Calculated properties

r2SCAN gives an interstitial Ca atom in Si-rich hydrogenated amorphous silicon nitride (a-SiN:H) containing 13 at.% H (q = 0, average of the lowest-energy sites of the cells) (remark: not checked against measurements; the glass is a bond-switching model) an E<sub>sol</sub> vs. bulk Ca of -1.12 eV and an E<sub>sol</sub> (ref. free Ca atom) of -3.22 eV.
r2SCAN predicts that a Ga atom (bonded to 4 O; 2.89 Å from the defect) at an O vacancy holding two H (charge +2; as one H on metal and a hydroxyl; the missing O was bonded to 1 Ga and 3 Zn; nearest metals Zn at 1.7 Å, Zn at 2.0 Å, Zn at 2.9 Å, Ga at 3.0 Å and Zn at 3.1 Å) in non-crystalline Ga-Zn oxide of metal composition Ga:Zn = 1:2 (remark: such values missed their lab check; a learned potential made the glass; includes a lasting rearrangement of the glass) has a C_Q (e²qQ/h) of ⁷¹Ga of -14.3 MHz and an electric field gradient asymmetry parameter of 0.62.